Simulation summary

Ag9Au17Bi in Imm2 | DFT-PBEsol | E_form -0.03 eV per atom
Al3SbTe2 in P3m1 | r2SCAN+rVV10 | E_form -0.34 eV per atom
ordered In0.2Ga0.7Al0.1As in P1 | r2SCAN+rVV10 | volumetric mass density 5.27 g/cc | energy above the lowest-energy combination of other phases 16 meV/atom | energy of cohesion 3.47 eV per atom
Ta6CN2(10-10) surface in P-31m | DFT-r2SCAN | E_surf 3.03 J/m²
Zr3Au2C2 in R-3m | DFT-r2SCAN | energy of cohesion 6.40 eV per atom | density of states at the Fermi level 0.295 per eV per atom
TlCuSc2SeS3 in P2/m | r2SCAN+rVV10 | E_form -1.51 eV per atom
BaLa2GeS2 in P-3m1 | DFT-r2SCAN | bulk modulus 56 GPa
ZrWTeO8 in C2 | DFT-r2SCAN | bulk modulus 82 GPa
Ta3V4Sn3C5 in R3m, compare: mixture | DFT-PBEsol | GGA-PBEsol atomic volume 12.99 Å³/atom | formation energy calculated with the PBEsol functional -0.452 eV per atom | maximum local magnetic moment (PBEsol) 0.00 μ_B
KHf3TaSb2S12 in P2 | DFT-r2SCAN | G 13 GPa | Young's modulus 31 GPa
Ir2SnTe in Pmmn | DFT-r2SCAN | volumetric mass density 13.26 g/cc | energy above the lowest-energy combination of other phases 193 meV/atom | energy of cohesion 5.05 eV per atom | density of states at the Fermi level 0.51 per eV per atom
YPa3Pt4(101) surface in P-1 | RPBE | E_ads(H) from RPBE -0.43 eV | E_ads of CO (RPBE) -1.75 eV | ΔE_H* − ΔE_CO* from RPBE 1.33 eV
ScZrGe2 in I41md | r2SCAN+rVV10 | average volume per atom 18.8 Å³/atom
W3Te2Se4 in Cmcm | DFT-HSE06 | calculated VBM–CBM gap 1.44 eV
Ge2Ru2O9 in Cm | r2SCAN+rVV10 | E_form -1.33 eV per atom
Ra2CeO4 in I4/mmm | DFT-r2SCAN | average volume per atom 19.9 Å³/atom